PBEsol on rescaled r2SCAN geometries (VASP) gives B on Ga's site at the antiphase boundary on (110) in cubic gallium phosphide (F-43m, No. 216) (translated along the interface relative to the ideal geometry, total charge 0) (remark: not checked against measurements; the reference site may not be converged) a segregation energy at the site closest to the fault plane (negative = bound) of -0.131 eV.

PBEsol on r2SCAN geometries predicts that Se on Ru's site at the top of the slip by 1/3[1-100] on (0001) in Ru (P63/mmc) (remark: not checked against measurements; the reference site may not be converged) has a segregation energy at the site closest to the fault plane (negative = bound) of -0.830 eV.

RPBE on r2SCAN geometries predicts that Pt on Ru's site at the top of the slip by [001] on (110) in cubic ruthenium aluminide (Pm-3m, No. 221) (remark: not checked against measurements; the reference site may not be converged; the straight path's top, though a path that relaxes sideways is lower) has a segregation energy at the site closest to the fault plane (negative = bound) of 0.201 eV and a segregation energy at the lowest-energy site near the fault (negative = bound) of -0.016 eV.

r2SCAN gives Al on Pt's site at the coherent twin boundary on (111) in Pt (Fm-3m) (remark: not checked against measurements) a segregation energy at the site closest to the fault plane (negative = bound) of 0.025 eV and a segregation energy at the lowest-energy site near the fault (negative = bound) of -0.020 eV.